Calculated properties

When the H(i)-N(i) associate in wurtzite gallium mononitride in P6_3mc (total magnetization (μB): 1 for q = +1, 0 for q = 0) is calculated with DD-r2SCAN (remark: such barriers missed their lab check, and real ones can be far lower), the classical barrier for electron capture at charge state +1 (configuration-coordinate diagram) is 0.37 eV, the Marcus-theory energy barrier to electron capture, initial charge +1 is 0.17 eV and the hole capture barrier from Marcus theory (initial charge state 0) is 0.33 eV.
When the reaction Co(acac)2* → Co(CH3C(O)CHC(CH2)O)(acac)* + H* on Co/Si-terminated CoSi(100) precovered with 5.1 CH3 per nm² (1.56 nm² cell, acac: acetylacetonate) is calculated with RPBE//rev-vdW-DF2 (remark: any barrier to entering the layer is left out), the transition-state level on the energy profile, with the gas-phase reactant as zero is 3.36 eV.
When CH3CH2OH adsorbed at Ir(111) with 2.5 nm⁻² of pre-adsorbed Me-amd (1.61 nm² cell, Me-amd: N,N'-dimethylacetamidinate) is calculated with r2SCAN+rVV10//rev-vdW-DF2 (remark: the same calculation in rev-vdW-DF2 missed its lab check on clean surfaces), the adsorption energy ΔE_ads (exothermic negative) is -0.89 eV.
We ran PBEsol on r2SCAN geometries on an excess Sb atom in non-crystalline Ru80P20 (largest interstitial voids as initial sites, relaxed, arithmetic mean over sites) (remark: not checked against measurements; a learned potential made the glass; other atoms move most in some hops) and found that its transition-state solution energy for the easiest hop, relative to bulk antimony is 2.46 eV.
We ran harmonic transition-state theory on optB88-vdW//rev-vdW-DF2 on the reaction AlCl3* → AlCl2* + Cl* on Al/Sc-terminated Al3Sc(111) precovered with 2.5 (MeCp) per nm² (2.03 nm² cell) (remark: the same calculation in rev-vdW-DF2 missed its lab check on clean surfaces' barriers; the surface itself rearranges; the layer rearranges into a higher form than its reference, and a lower one may exist; an adsorbed state may be short-lived; it may split as it lands; the saddle has no imaginary mode on a rigid slab; may include a further rebuilding of the surface; may be too fast, as any rise to the separated fragments isn't counted) and found that its log10 of the forward rate coefficient in s⁻¹ at 200 °C is 12.1, its log10 of the forward rate coefficient in s⁻¹ at 300 °C is 12.1 and its log10 of the forward rate coefficient in s⁻¹ at 400 °C is 12.1.
When the B(Ga)-H(i) associate in cubic gallium monoarsenide (charge 0, spin 1/2, about C3v symmetry, nucleus: Ga with 4 As at 2.45 Å, 6.59 Å from the atom with the most spin, mean of 3 alike) is calculated with DD-PBE0 on HSE06 geometries, the atomic spin population (Voronoi partitioning) is 0.006 electrons.
When the reaction CH3CH(CH2)CH3* → CH3C(CH2)CH3* + H* on Al-terminated Ni2Al3(10-11) is calculated with harmonic transition-state theory on rev-vdW-DF2 (remark: this method missed its lab check on barriers; the barrier may be too low, as DFT didn't follow the whole path), the log10 of the forward rate coefficient in s⁻¹ at 200 °C is 4.6, the log10 of the forward rate coefficient in s⁻¹ at 300 °C is 6.1, the log10 of the forward rate coefficient in s⁻¹ at 400 °C is 7.2 and the log10 of the reverse rate coefficient in s⁻¹ per surface site at 300 °C, for unit coverages of the reacting species is 4.0.
We ran r2SCAN+rVV10 on the reaction HBr(g) → HBr(surface, split or whole) on HBr/anatase-TiO2(001) (coverage 7.0 nm⁻², clean starting surface) (simulation cell with a 1.28 nm² cross-section parallel to the surface) (remark: not checked against measurements; a rebuilt layer, which a real surface needn't reach; the starting surface has a lower form) and found that its average reaction energy from zero to this coverage is -1.29 eV and its average reaction energy from 5.5 per nm² to this coverage is -0.30 eV.
When a Cl atom (bonded to W, and to Rh of the surface; one of 2 alike) of intact adsorbed WCl5 on pristine rhodium (111) substrate (adsorption density 1.01 nm⁻²) is calculated with r2SCAN+rVV10 (remark: includes a rearrangement of the slab; may be in another magnetic state; at best metastable, as a reacted form is lower), the Cl-W bond distance is 2.39 angstrom, the Cl–Rh bond length to the surface is 2.37 angstrom and the height above the topmost non-hydrogen atom of the adsorbate-free surface is 2.5 angstrom.
We ran r²SCAN on Fe(B) in cubic boron nitride (total magnetization (μB): 5 for q = 0, 4 for q = -1) (remark: such energies were too low in their lab check) and found that its vertical emission energy for radiative electron capture at charge state 0 is 1.78 eV, its vertical defect-to-conduction-band transition energy, initial charge -1 is 2.51 eV, its photon energy of vertical emission on hole capture at charge -1, if radiative is 2.48 eV and its vertical hole photoionization energy of the defect in charge state 0 is 3.22 eV.
When the Te(Si)-C(i) associate in diamond cubic elemental silicon (total magnetization (μB): 0 for q = +2, 1 for q = +1) is calculated with HSE06 + one-dimensional multiphonon theory (remark: the carrier changes its orbital on the way; such values missed their lab check badly, and real capture can be far faster), the hole-capture cross section of the +1 charge state at 300 K, direct multiphonon process is 7.9e-20 cm², the hole-capture cross section of the +1 charge state at 150 K, direct multiphonon process is 8.4e-24 cm², the hole-capture cross section of the +1 charge state at 450 K, direct multiphonon process is 1.8e-18 cm², the hole trapping coefficient at 300 K via direct multiphonon emission, trap charge state +1 prior to capture is 1.2e-12 cm³/s and the activation energy of the hole capture cross section near 300 K for charge state +1 is 0.24 eV.
When a Zn atom (bonded to 4 O; 3.50 Å from the defect) at an O vacancy holding one H (charge -1; as H on metal; the missing O was bonded to 2 In and 1 Ga; nearest metals In at 1.9 Å, Ga at 1.9 Å, In at 2.4 Å, Zn at 2.6 Å and Zn at 3.3 Å) in amorphous oxide with a metal composition of In:Ga:Zn = 2:1:3 is calculated with r²SCAN (remark: such values missed their lab check; a learned potential made the glass; it may ionize in a larger cell; metals trap two of the electrons, and in HSE06 such forms are almost never as stable as charge +1; the sign means little, as η is near 1), the electric quadrupole interaction constant C_Q(⁶⁷Zn) is -22.4 MHz and the quadrupolar asymmetry parameter η_Q is 1.
We ran r²SCAN on a Ga atom (bonded to 4 O; 2.89 Å from the defect) at an O vacancy with one H 2.9 Å away (charge -1; as H on metal; the missing O was bonded to 2 In, 1 Ga and 1 Zn; the metals nearest to the vacant site are In at 1.4 Å, Ga at 1.7 Å, In at 2.5 Å, Zn at 2.5 Å and In at 3.6 Å) in amorphous In-Ga-Zn oxide (In:Ga:Zn = 3:1:1) (remark: not checked against measurements; a learned potential made the glass; metals trap two of the electrons, and in HSE06 such forms are almost never as stable as charge +1; without the cell's charged background, about 0.2 eV higher per unit of positive charge; with the core hole its sign may differ) and found that its Ga 1s BE shift (initial state only) vs. mean Ga BE of the defect-free film is 0.22 eV and its initial-state gallium 1s core-electron binding energy minus that of the same atom without the defect is 0.29 eV.
When gaseous Hf(OMe)4(NMe3) (name: tetramethoxo(trimethylamine)hafnium) is calculated with G0W0@ωB97X-D3(BJ)//ωB97X-D3(BJ) (remark: not checked against measurements), the IE of occupied level 1, numbered from the top with degenerate levels merged is 9.5 eV, the IE of occupied level 2, numbered from the top with degenerate levels merged is 10.0 eV, the IE of occupied level 3, numbered from the top with degenerate levels merged is 10.2 eV, the IE of occupied level 4, numbered from the top with degenerate levels merged is 10.4 eV, the IE of occupied level 5, numbered from the top with degenerate levels merged is 10.6 eV and the IE of occupied level 6, numbered from the top with degenerate levels merged is 13.1 eV.
When the etch step (*O)2Si(OH)2 + H2O(g) → (*O)Si(OH)3 + *OH (H2O breaking the Si-O back bond, with a neighbouring group of the surface as the proton's relay; once the site has reacted with 1 H2O) on amorphous SiO2 surface with 1.4 free OH/nm² (Si site with initial Si-O bond lengths of 1.61, 1.62, 1.63 and 1.63 Å, cleavage of the 1.63 Å bond, 1.45 nm² surface cell) is calculated with rev-vdW-DF2//r2SCAN+rVV10 (remark: not checked against measurements; one patch of a glass that a learned potential made; one site of one small amorphous model; the surface is metastable, as it has a lower form), the adsorption energy E_ads before reaction (negative = exothermic) is -0.56 eV, the product energy relative to the separated reactants is -0.17 eV and the reaction energy from separated reactants to product at the most favorable site found is -0.46 eV.
We ran transition-state theory with Eckart tunneling on r2SCAN-D4//ωB97X-D3(BJ) on the gas-phase abstraction Sc(Me-amd)3 + H → Sc(CH3NC(CH2)NCH3)(Me-amd)2 + H2 (Me-amd: N,N'-dimethylacetamidinate) (remark: not checked against measurements) and found that its log10 of the high-pressure-limit rate constant (cm³ molecule⁻¹ s⁻¹) at 100 °C is -11.2, its log10 of the high-pressure-limit rate constant (cm³ molecule⁻¹ s⁻¹) at 200 °C is -11.0, its log10 of the high-pressure-limit rate constant (cm³ molecule⁻¹ s⁻¹) at 300 °C is -10.9 and its log10 of the high-pressure-limit rate constant (cm³ molecule⁻¹ s⁻¹) at 400 °C is -10.8.